First-principles data

crystal & symmetry & system & functional & remark & result \\
\hline
V2Pd5Rh & No. 139 & - & r²SCAN & doubtful & density of states within about 0.2 eV of the Fermi energy 0.857 states/eV per atom; spin polarisation near the Fermi level 62.25 %; highest spin moment of any atom 1.505 μ_B \\
Sc4Au3In & R-3m & at 3 GPa & rMS-RPBEl & - & density of states within about 0.2 eV of the Fermi energy 0.644 states/eV per atom \\